a vacuum-separated HfO2 (101) slab containing 8 cation planes and constructed from the non-centrosymmetric orthorhombic structure (space group Pca2_1) (polar axis along c, 4 H2O adsorbed on each surface per 36 Å² cell) was studied in PBEsol on r2SCAN+rVV10 geometries (remark: not checked against measurements; it may have no barrier to the lower form; some molecules are loosely bound and turn easily; sensitive to the arrangement of H; only metastable), where its vacuum level difference between the polar faces (positive minus negative) equals -2.04 eV.